α-AlF3 (R-3c), interstitial Cl / HSE (remark: the guest may have taken a host atom's site) / nearest-neighbor Cl-F distance (charge state +3) 1.58 angstrom / nearest-neighbor Cl-Al distance (charge state -1) 2.16 angstrom